When amorphous Te₀.₅₇Ge₀.₁₈Sb₀.₁₅Ga₀.₁ is calculated with r²SCAN (remark: a learned potential made the glass), the dielectric constant κ (static) is 27.7. When amorphous Sb₀.₃₅Se₀.₃₅Te₀.₂₅As₀.₀₅ is calculated with r²SCAN with HSE06's shift (remark: a learned potential made the glass), the index of refraction (n) for 1550 nm light is 3.920. We ran r²SCAN with HSE06's shift on amorphous Zn₀.₃₂Sn₀.₂₆In₀.₂₃Mg₀.₁₉O₁.₃₈ (remark: a learned potential made the glass) and found that its index of refraction (n) for 633 nm light is 2.040. We ran r²SCAN with HSE06's shift on amorphous Si23P7Te50S20 (remark: a learned potential made the glass) and found that its index of refraction (n) for 1550 nm light is 3.133. We ran r²SCAN+rVV10 on amorphous Te₀.₇₉S₀.₁₄Sb₀.₀₇ (remark: a learned potential made the glass) and found that its density is 5.458 g/cc, its modulus of elasticity is 18.9 GPa, its average coordination number is 2.30, its bond length averaged over all bonds is 2.758 Å and its formation energy E_f is 0.0836 eV per atom. We ran r²SCAN on amorphous silicon strontium calcium oxynitride (Sr/(Si+Sr+Ca) = 0.25, Ca/(Si+Sr+Ca) = 0.21, N/(N+O) = 0.11) (remark: a learned potential made the glass) and found that its dielectric constant κ (static) is 9.42. When amorphous Ti50La30Hf20 oxide is calculated with r²SCAN with HSE06's shift (remark: a learned potential made the glass), the calculated E_g (Tauc) is 4.38 eV and the index of refraction (n) for 633 nm light is 2.214. When amorphous S₀.₅₃As₀.₂₇Si₀.₂ is calculated with HSE06 (remark: a learned potential made the glass), the calculated band gap excluding tail states is 2.85 eV.